DFT results

With DFT (PBEsol), we obtain for Lu2MgPd3 (P4/mmm) (wavelength: 633, thickness: 10) a minimum plasma frequency over polarization directions of 5.60 eV, an optical reflectance for 633 nm light of 63 %, a −ε1/ε2 at 633 nm of 0.84, a lightness L* of 78, an a* of 3 and a b* component in CIE L*a*b* color space of 14. With r2SCAN meta-GGA, we obtain for Sr2Cu3O5 (Immm) a minimum plasma frequency over polarization directions of 0.27 eV, an integrated solar absorptance A_sol of an optically flat surface of 61 %, a −ε1/ε2 at 633 nm of 0.00, an optical reflectance for 633 nm light of 37 % and a reflectance contrast between polarisations at 633 nm of 73 points. Calculations on ordered Ba0.5Ca0.5AcTe2 (R-3m) with r2SCAN+rVV10 yield a minimum plasma frequency over polarization directions of 3.30 eV, an integrated solar absorptance A_sol of an optically flat surface of 62 % and a −ε1/ε2 at 800 nm of 0.48. Calculations on Mg2PdSb (Fm-3m) (wavelength: 633, thickness: 10) with DFT (PBEsol) yield a minimum plasma frequency over polarization directions of 6.86 eV, an optical reflectance for 633 nm light of 71 %, a −ε1/ε2 at 633 nm of 0.72, a lightness L* of 86, an a* of 0.00 and a b* component in CIE L*a*b* color space of 4.